Computed values

When acetylacetone (enol) adsorbed on hydroxylated monoclinic ZrO2(-111), with 4.5 bridging OH per nm² (not dissociated, surface concentration 0.75E14 cm-2) is calculated with r2SCAN+rVV10 (remark: at best metastable, as a reacted form is lower in r2SCAN+rVV10; a bond of the surface opens), the shortest bond from adsorbate O to surface Zr is 2.13 Å, the shortest bond from adsorbate C to surface O is 1.50 Å, the largest change in C-O bond length on adsorption is 0.124 Å and the largest change in C-C bond length on adsorption is 0.085 Å.